Computed values

Within RPBE on r2SCAN geometries, Mo on Al's site at the top of the slip by [001] on (110) in RuAl (Pm-3m) (remark: not checked against measurements; the reference site may not be converged; the straight path's top, though a path that relaxes sideways is lower) is found to have a segregation energy at the site closest to the fault plane (negative = bound) of 0.754 eV and a minimum segregation energy among sites near the fault, negative if attractive of 0.016 eV.

Within r2SCAN, interstitial He at the coherent twin boundary on (111) in ZnTe (F-43m) (a rotation twin, charge 0) (remark: not checked against measurements) is found to have a minimum segregation energy over the fault sites (E_seg < 0 when bound) of -0.099 eV.

Within PBEsol on rescaled r2SCAN geometries (VASP), Te on P's site at the intrinsic stacking fault on (111) in AlP (F-43m) (charge +1) (remark: not checked against measurements; uncertain by about 0.005 eV from the potential step across the fault) is found to have a dopant segregation energy at the site closest to the fault plane, taken from the side of the polar fault with the lower dopant energy, negative values meaning segregation is favored of 0.037 eV and a dopant segregation energy at the most favorable site near the fault, taken from the side of the polar fault with the lower dopant energy, negative values meaning segregation is favored of -0.013 eV.

Within r2SCAN, W substituting for Ir at the (110) antiphase boundary in AlIr (Pm-3m) (shift vector 1/2[1-11], laterally offset from the ideal fault structure) (remark: not checked against measurements; the reference site may not be converged; the guest's magnetic state differs between sites; this method probably overstates the magnetism) is found to have a segregation energy at the site closest to the fault plane (negative = bound) of 0.091 eV.